Calculated properties

At the vdW-DF3-opt2 level, Pb4SnTe5 (C2/m) shows a calculated min. direct gap of 0.561 eV. Measurements on Pb0.8Sn0.2Te (alloy, Fm-3m) find a band gap of 0.21 eV (300 K, p-type, electrolyte contact, near-surface region, capacitance-voltage extrapolation).
According to HSE, Mg2Cd2Zn2SeS5 (P1) has a cell volume per atom of 23.2 A^3/atom.
According to HSE, SrInS2Cl (C2/m) has a calculated electronic band gap of 2.81 eV.
According to SCAN+rVV10, germanium antimonide (Fm-3m) (keeping the AuSb lattice) has an electronic density of states near the Fermi level (within about 0.2 eV) of 0.443 states/eV per atom.
At the PET-OMAD-S+D3(BJ) (machine-learned potential) level, ordered Bi2Te1.5S1.5 (Pmn21) (strained +1.5% in shear between [010] and [100]) (remark: doubtful: it relaxed to a cell whose proportions differ from the given one's by over 8%; without LO-TO splitting) shows a highest-frequency Γ mode without LO–TO splitting of 255 cm^-1.
At the r²SCAN level, SrCoO6Br (P312) (uniaxial ε_[0001] = +1%, ε⊥ = 0) shows a static k value of 10.3.
At the HISS level, Hf3NbGa2N2 (P3m1) shows a cell volume per atom of 14.9 A^3/atom.
At the GGA-PBEsol level, Ni2Ge3O8 (C2/m) shows a net magnetic moment μ of 0.31 μB/atom.
At the HSE12 level, InGa2SbAs2 (Cm) shows a calculated min. direct gap of 0.847 eV.
According to GGA-PBEsol, caesium hexafluoroosmate(V) (R-3) has an elastic stiffness coefficient c44 of 3.38 GPa, a maximum local spin moment of 1.588 μB, a polycrystalline Poisson's ratio ν (Hill average) of 0.253, a longitudinal acoustic velocity (polycrystalline average) of 1.877 km/s, an aggregate shear-wave velocity VS of 1.080 km/s and a Debye temperature from elastic wave velocities of 135.3 K.
According to vdW-DF-cx, Sc2IrCo (Fm-3m) (remark: doubtful: it includes the strain energy of another functional's geometry) has a ΔEf of -0.74 eV atom⁻¹.
According to GGA-PBEsol, Mg3GeC2N6 (C2/m) (remark: doubtful: it relaxed to a cell whose proportions differ from the given one's by over 8%) has a harmonic average of the effective mass of holes over crystal directions of 1.074 mₑ, a Hill shear modulus of 23.29 GPa, a modulus of elasticity (Hill average) of 63.80 GPa, an ω_max(Γ) of the simulation cell of 2074 cm^-1, a mixing energy relative to MgCN2 and MgGeN2 in the R-3m structure of 205.1 meV/atom and a polycrystalline Poisson's ratio ν (Hill average) of 0.370.
At the r²SCAN level, Ir2RhAl3 (Cmmm) (biaxially strained by -2% in the (001) plane) shows an energy relative to the unstrained structure of 11.78 meV/atom and a direction-averaged in-plane stress σip (positive for tension) of -5.880 GPa.
At the HSE level, LiRbKAs (F-43m) shows a mass per unit volume of 2.628 g cm⁻³, an average nearest-neighbor distance ⟨dNN⟩ of 3.486 Å, an a of 8.050 Å and a mean Li-site bond distance (CN = 8) of 3.486 Å.
According to GGA-PBEsol, InNiSn (P42/mmc) has a lowest Γ-point phonon frequency excluding acoustic modes (imaginary reported as negative) of 35.57 cm^-1.
At the r²SCAN level, Mg2CdZnSe4 (P-42m) shows a harmonic average of the effective mass of holes over crystal directions of 0.417 mₑ.
At the SevenNet-l3i5 (machine-learned potential) level, PtCuAl2 (I-4m2) shows a ΔEf of -0.64 eV atom⁻¹.
According to MACE-MPA-0 (machine-learned potential), SrPtPdZn (R3m) (remark: without LO-TO splitting) has a highest-frequency Γ mode without LO–TO splitting of 178 cm^-1.
According to r²SCAN, KAgGeCl6 (F-43m) has a me* of 0.53 mₑ.
According to HSEsol, Lu3AlC (Pm-3m) (on the lattice of Y3AlC) has an electronic density of states near the Fermi level (within about 0.2 eV) of 0.097 states/eV per atom.
According to PET-OMAD-S (machine-learned potential), Ti3Mo (Cmcm) has a cell volume per atom of 15.9 A^3/atom.
According to PBEsol+DMFT, Ti2TaAl3 (P2/m) has a calculated electronic band gap of 0.00 eV.
According to PBEsol+SOC, CuAl2-type iron digermanide (biaxially strained by +2.4% in the (110) plane) has a net magnetic moment μ of 0.44 μB/atom.
At the HSE level, Y2Cu3Si (R-3m) shows a cell volume per atom of 17.1 A^3/atom.